First-principles data

## orthorhombic CsRbInSb2 (Cmcm)
r²SCAN+rVV10 results
maximum directional lattice thermal conductivity at 300 K from the Boltzmann transport equation with r2SCAN: 0.54 W/m·K

## AgInTe2 (Pna21), temperature: 300
r²SCAN+rVV10 results
maximum directional lattice thermal conductivity at 300 K from the Boltzmann transport equation with r2SCAN: 1.32 W/m·K
r2SCAN-BTE orientationally averaged lattice thermal conductivity at 300 K in the isotopically pure limit: 1.23 W/m·K
4ph scattering rate Γ_4ph normalised by the total rate for heat-carrying modes at 300 K (BTE with r2SCAN force constants): 31.0 %
cutoff MFP giving half of the total lattice thermal conductivity at 300 K by the BTE with the r2SCAN meta-GGA: 69.5 nm
κph,a (300 K, r2SCAN BTE): 1.16 W/m·K
κL along b at 300 K (r2SCAN, phonon BTE): 1.21 W/m·K
lab value: AgInTe2 (chalcopyrite, I-42d): thermal conductivity 0.015 W/(cm K)

## ternary skutterudite Ge3Ir2Se3 (R-3)
r2SCAN meta-GGA results
maximum directional lattice thermal conductivity at 300 K from the Boltzmann transport equation with r2SCAN: 9.95 W/m·K

## ZnIn2GeN4 (Pc), temperature: 300, grain: 20
r²SCAN+rVV10 results
maximum directional lattice thermal conductivity at 300 K from the Boltzmann transport equation with r2SCAN: 40.92 W/m·K
r2SCAN-BTE orientationally averaged lattice thermal conductivity at 300 K in the isotopically pure limit: 38.02 W/m·K
4ph scattering rate Γ_4ph normalised by the total rate for heat-carrying modes at 300 K (BTE with r2SCAN force constants): 4.0 %
cutoff MFP giving half of the total lattice thermal conductivity at 300 K by the BTE with the r2SCAN meta-GGA: 298.7 nm
κph,a (300 K, r2SCAN BTE): 36.59 W/m·K
κL along b at 300 K (r2SCAN, phonon BTE): 32.05 W/m·K

## hexagonal AlIrO3 (P63/mmc), temperature: 300
r2SCAN meta-GGA results
maximum directional lattice thermal conductivity at 300 K from the Boltzmann transport equation with r2SCAN: 155.42 W/m·K
r2SCAN-BTE orientationally averaged lattice thermal conductivity at 300 K in the isotopically pure limit: 118.36 W/m·K
4ph scattering rate Γ_4ph normalised by the total rate for heat-carrying modes at 300 K (BTE with r2SCAN force constants): 1.7 %
cutoff MFP giving half of the total lattice thermal conductivity at 300 K by the BTE with the r2SCAN meta-GGA: 137.9 nm
κph,a (300 K, r2SCAN BTE): 155.42 W/m·K
κL along b at 300 K (r2SCAN, phonon BTE): 155.42 W/m·K

## WO3 (Pnma), temperature: 300
r²SCAN+rVV10 results
maximum directional lattice thermal conductivity at 300 K from the Boltzmann transport equation with r2SCAN: 16.30 W/m·K
r2SCAN-BTE orientationally averaged lattice thermal conductivity at 300 K in the isotopically pure limit: 10.90 W/m·K
4ph scattering rate Γ_4ph normalised by the total rate for heat-carrying modes at 300 K (BTE with r2SCAN force constants): 11.0 %
cutoff MFP giving half of the total lattice thermal conductivity at 300 K by the BTE with the r2SCAN meta-GGA: 18.2 nm
κph,a (300 K, r2SCAN BTE): 16.30 W/m·K
κL along b at 300 K (r2SCAN, phonon BTE): 2.50 W/m·K

## monoclinic Cs2LiAsO3 (P21/m), temperature: 300
r2SCAN meta-GGA results
maximum directional lattice thermal conductivity at 300 K from the Boltzmann transport equation with r2SCAN: 1.51 W/m·K
r2SCAN-BTE orientationally averaged lattice thermal conductivity at 300 K in the isotopically pure limit: 1.00 W/m·K
4ph scattering rate Γ_4ph normalised by the total rate for heat-carrying modes at 300 K (BTE with r2SCAN force constants): 15.0 %
cutoff MFP giving half of the total lattice thermal conductivity at 300 K by the BTE with the r2SCAN meta-GGA: 11.2 nm
κph,a (300 K, r2SCAN BTE): 0.72 W/m·K
κL along b at 300 K (r2SCAN, phonon BTE): 1.51 W/m·K

## tetragonal ordered Mg0.8Cd0.2Sb2 (I41), temperature: 300
r²SCAN+rVV10 results
maximum directional lattice thermal conductivity at 300 K from the Boltzmann transport equation with r2SCAN: 2.57 W/m·K
r2SCAN-BTE orientationally averaged lattice thermal conductivity at 300 K in the isotopically pure limit: 2.13 W/m·K
4ph scattering rate Γ_4ph normalised by the total rate for heat-carrying modes at 300 K (BTE with r2SCAN force constants): 11.1 %
cutoff MFP giving half of the total lattice thermal conductivity at 300 K by the BTE with the r2SCAN meta-GGA: 88.4 nm
κph,a (300 K, r2SCAN BTE): 1.89 W/m·K
κL along b at 300 K (r2SCAN, phonon BTE): 1.89 W/m·K

## orthorhombic Sc2SeS2 (Immm)
r2SCAN meta-GGA results
maximum directional lattice thermal conductivity at 300 K from the Boltzmann transport equation with r2SCAN: 12.73 W/m·K

## triclinic gallium orthovanadate (P-1), temperature: 300
r2SCAN meta-GGA results
maximum directional lattice thermal conductivity at 300 K from the Boltzmann transport equation with r2SCAN: 4.76 W/m·K
r2SCAN-BTE orientationally averaged lattice thermal conductivity at 300 K in the isotopically pure limit: 4.29 W/m·K
4ph scattering rate Γ_4ph normalised by the total rate for heat-carrying modes at 300 K (BTE with r2SCAN force constants): 9.7 %
cutoff MFP giving half of the total lattice thermal conductivity at 300 K by the BTE with the r2SCAN meta-GGA: 48.2 nm
κph,a (300 K, r2SCAN BTE): 4.56 W/m·K
κL along b at 300 K (r2SCAN, phonon BTE): 4.17 W/m·K

## tetragonal LaMnSbO (P4/nmm), temperature: 300
r2SCAN meta-GGA results
remark: without scattering by spins
maximum directional lattice thermal conductivity at 300 K from the Boltzmann transport equation with r2SCAN: 7.59 W/m·K
r2SCAN-BTE orientationally averaged lattice thermal conductivity at 300 K in the isotopically pure limit: 6.26 W/m·K
κph,a (300 K, r2SCAN BTE): 7.59 W/m·K
κL along b at 300 K (r2SCAN, phonon BTE): 7.59 W/m·K
c-axis κ_lat at 300 K from first-principles Boltzmann transport (r²SCAN): 3.56 W/m·K

## wurtzite aluminium antimonide, temperature: 300
r²SCAN+rVV10 results
maximum directional lattice thermal conductivity at 300 K from the Boltzmann transport equation with r2SCAN: 46.12 W/m·K
r2SCAN-BTE orientationally averaged lattice thermal conductivity at 300 K in the isotopically pure limit: 47.07 W/m·K
4ph scattering rate Γ_4ph normalised by the total rate for heat-carrying modes at 300 K (BTE with r2SCAN force constants): 22.3 %
cutoff MFP giving half of the total lattice thermal conductivity at 300 K by the BTE with the r2SCAN meta-GGA: 269.1 nm
κph,a (300 K, r2SCAN BTE): 46.12 W/m·K
κL along b at 300 K (r2SCAN, phonon BTE): 46.12 W/m·K
lab value: AlSb (F-43m): thermal conductivity 60 W/(m K) (298 K, undoped)